First-principles data

DFT-HSE06 predicts that Ge substituting for Se in free-standing monolayer 1T-PtSe2 (remark: such sites, shapes and spins missed their lab check) has a M_tot (spin only, q = +1) of 1 μ_B, a shortest Ge–Pt bond length, charge state +1 of 2.35 angstrom, a Bader charge on Ge (q = +1) of 0.89 e, a M_tot (spin only, q = 0) of 0.0 μ_B, a shortest Ge–Pt bond length, charge state 0 of 2.37 angstrom and a Bader charge on Ge (q = 0) of 0.88 e.
DFT-HSE06 predicts that substitutional N on the O site plus added F near the a-SiO2/a-InGaZnO4 heterointerface (interface model 2) (in the amorphous InGaZnO4, 3.5 Å away from interface 1) (remark: one site in one model) has a net spin moment, q = +1 of 1 μ_B and a largest Hirshfeld atomic magnetic moment, on N, in charge state +1 of 0.55 μ_B.
DFT-HSE06 gives F on S's site in free-standing monolayer 1T-ZrS2 (remark: a carrier spreads over the cell; such sites, shapes and spins missed their lab check) a M_tot (spin only, q = 0) of 1 μ_B, a shortest F–Zr bond length, charge state 0 of 2.32 angstrom and a Bader charge on F (q = 0) of -0.84 e.
r2SCAN+rVV10 gives free-standing pristine monolayer 1H-MoSe2 (in a periodic sheet of 81 atoms) a net spin magnetic moment μs of 0.00 μ_B and a radius of the widest straight channel through the sheet (to the nuclei) of 1.91 Å.
DFT-HSE06 predicts that Te substituting for S in free-standing monolayer 1T-HfS2 (remark: such sites, shapes and spins missed their lab check) has a M_tot (spin only, q = +2) of 0.0 μ_B, a shortest Te–S bond length, charge state +2 of 2.46 angstrom, a Bader charge on Te (q = +2) of -0.12 e, a M_tot (spin only, q = +1) of 1 μ_B, a shortest Te–Hf bond length, charge state +1 of 2.95 angstrom and a Bader charge on Te (q = +1) of -0.54 e.
HSE06-D3(BJ) on r2SCAN+rVV10 geometries gives S/h-BN (one atom on a free-standing monolayer with a single N vacancy) (the relaxed defect's two sides differ, and one is called the upper, where it lands from above) a net spin magnetic moment μs of 1 μ_B and a theoretical zone-center energy gap in a periodic sheet of 71 atoms of 1.38 eV.
DFT-HSE06 predicts that Pb on S's site in free-standing monolayer 2H-MoS2 (remark: such sites, shapes and spins missed their lab check) has a M_tot (spin only, q = -2) of 0.0 μ_B, a shortest Pb–Mo bond length, charge state -2 of 2.93 angstrom and a Bader charge on Pb (q = -2) of 0.34 e.
DFT-HSE06 predicts that vacant O site near the boundary between non-crystalline HfO2 and non-crystalline InGa3Zn2O8 (at a depth of 1.7 Å in amorphous InGa3Zn2O8 from interface 2, with 2 Ga, 1 In and 1 Zn nearest neighbors) (remark: one site in one model) has a net spin moment, q = +2 of 0.00 μ_B and a minimum Ga-In distance across the vacancy (q = +2) of 3.23 angstrom.
DFT-HSE06 gives interstitial H near the interface of nitrided SiO2 on 4H-SiC(11-20) (d = 3.8 Å from interface 2 into a-SiO2, bonding: 1 N (q = +1), 1 Si (q = -1)) (remark: one site in one model; its depth differs with its charge) a net spin moment, q = +1 of 0.00 μ_B, a d(H–N), shortest bond of the H atom, q = +1 of 1.028 angstrom and an IAO charge of the H atom, charge state +1 of 0.33 e.
DFT-HSE06 predicts that an O vacancy near the SiO2/Si0.75Ge0.25(001) interface, with Si0.75Ge0.25 strained to Si (0.2 Å into the Si0.75Ge0.25 from interface 2, site bonded to 2 Si) (remark: one site in one model) has a net spin moment, q = 0 of 0.00 μ_B and a shortest Si···Si separation across the vacancy, charge state 0 of 2.76 angstrom.
HSE06+D3(BJ) predicts that an O vacancy in the near-interface region of amorphous HfO2 on a single WS2 layer (distance to interface 1 = 5.2 Å, in a-HfO2, Hf coordination number 4) (remark: one site in one model) has a net spin moment, q = +2 of 0.00 μ_B and a shortest Hf···Hf separation across the vacancy, charge state +2 of 3.55 angstrom.
DFT-HSE06 predicts that N2 at an selenium site in freestanding monolayer 2H-WSe2 (remark: the same atoms are lower as another defect; such sites, shapes and spins missed their lab check) has a M_tot (spin only, q = +1) of 1 μ_B, a M_tot (spin only, q = 0) of 2 μ_B, a M_tot (spin only, q = -1) of 1 μ_B and a M_tot (spin only, q = -2) of 0.0 μ_B.
DFT-HSE06 predicts that a near-interface O vacancy at Al2O3 on cation-terminated In0.5Ga0.5As(001) (5.8 Å into the amorphous Al2O3 from interface 2, the lower cation-terminated (001) face of In0.5Ga0.5As against Al2O3, at a site bonded to 3 Al) (remark: one site in one model) has a net spin moment, q = +1 of 1 μ_B, a shortest Al···Al separation across the vacancy, charge state +1 of 3.10 angstrom and a largest Hirshfeld atomic magnetic moment, on Al, in charge state +1 of 0.34 μ_B.
DFT-HSE06 predicts that a Si dangling bond (backed by two Si and one O) near the interface of ZrO2/SiO2 on Si(001) (0.5 Å into the Si from interface 4, the lower (001) face of Si against SiO2) (remark: one site in one model) has a net spin moment, q = 0 of 1 μ_B, a d(Si–O), shortest bond of the Si atom, q = 0 of 1.64 angstrom, an IAO charge of the Si atom, charge state 0 of 0.53 e and a largest Hirshfeld atomic magnetic moment, on Si, in charge state 0 of 0.59 μ_B.
DFT-HSE06 gives an O vacancy near the interface of HfO2 on SiO2 on Si(001) (1.3 Å into amorphous SiO2 from interface 4, the lower (001) face of Si against SiO2, site bonded to 2 Si) (remark: one site in one model) a net spin moment, q = +2 of 0.00 μ_B and a shortest Si···Si separation across the vacancy, charge state +2 of 4.37 angstrom.
DFT-HSE06 predicts that interstitial H near the strained-Si0.5Ge0.5/Si(001) interface (pseudomorphic) (1.4 Å into Si0.5Ge0.5 from interface 1, bonded to 1 Ge + 1 Si at charge +1 and to 1 Si at charge -1) (remark: one site in one model; its depth differs with its charge) has a net spin moment, q = +1 of 0.00 μ_B, a d(H–Si), shortest bond of the H atom, q = +1 of 1.555 angstrom and an IAO charge of the H atom, charge state +1 of -0.12 e.
DFT-HSE06 gives interstitial H near the interface of amorphous Al2O3 on amorphous In3GaZn2O8 (0.2 Å into the amorphous Al2O3 from interface 2, bonded to 1 O at charge +1, bonded to 1 Ga at charge -1) (remark: one site in one model) a net spin moment, q = +1 of 0.00 μ_B, a d(H–O), shortest bond of the H atom, q = +1 of 0.966 angstrom and an IAO charge of the H atom, charge state +1 of 0.39 e.
DFT-HSE06 gives an O vacancy with added 2 H near the interface of HfO2/SiO2 on Si0.75Ge0.25(001) strained to Si (at a depth of 0.1 Å in a-SiO2 from interface 1, its boundary with the upper Si0.75Ge0.25(001) surface) (remark: one site in one model; the passivant doesn't stay bonded at the defect; its depth differs with its charge) a net spin moment, q = +2 of 0.00 μ_B.
DFT-HSE06 predicts that a near-interface interstitial H atom in the SiO2-on-GaN(1-100) stack (5.7 Å into the GaN from interface 1, bonded to 1 Ga + 1 N at charge +1, bonded to 3 Ga at charge -1) (remark: one site in one model) has a net spin moment, q = +1 of 0.00 μ_B, a d(H–N), shortest bond of the H atom, q = +1 of 1.011 angstrom and an IAO charge of the H atom, charge state +1 of 0.24 e.
r2SCAN+rVV10 gives one Ne atom on free-standing monolayer 1H-WS2 with two S vacancies, one in each face and as close as they can be (physisorbed configuration) a net spin magnetic moment μs of 0.00 μ_B.
DFT-HSE06 gives C replacing one Se atom in isolated 1L pentagonal PdSe2 (remark: such sites, shapes and spins missed their lab check) a M_tot (spin only, q = 0) of 0.0 μ_B, a shortest C–Se bond length, charge state 0 of 1.83 angstrom, a Bader charge on C (q = 0) of -0.45 e, a M_tot (spin only, q = -1) of 1 μ_B, a shortest C–Se bond length, charge state -1 of 1.90 angstrom and a Bader charge on C (q = -1) of -0.51 e.
DFT-HSE06 predicts that a Ga vacancy near the interface of Al2O3 on GaN(0001) (1.6 Å into the GaN from interface 2, the N face, (000-1), of GaN against Al2O3, at a site bonded to 4 N) (remark: one site in one model; the defect moves or rebonds away from this site) has a net spin moment, q = +1 of 0.00 μ_B and a shortest N···N separation across the vacancy, charge state +1 of 1.13 angstrom.
DFT-HSE06 predicts that an O vacancy with added 2 F near the interface of amorphous Al2O3 on amorphous InGaZn4O7 (0.2 Å into the amorphous Al2O3 from interface 1) (remark: one site in one model) has a net spin moment, q = 0 of 0.00 μ_B.
DFT-HSE06 gives a Ga dangling bond (backed by two As and one O) near the interface of Al2O3 on Ga-terminated GaAs(001) (0.5 Å into the GaAs from interface 2, the lower cation-terminated (001) face of GaAs against Al2O3) (remark: one site in one model) a net spin moment, q = -1 of 0.00 μ_B, a d(Ga–O), shortest bond of the Ga atom, q = -1 of 2.077 angstrom and an IAO charge of the Ga atom, charge state -1 of 0.08 e.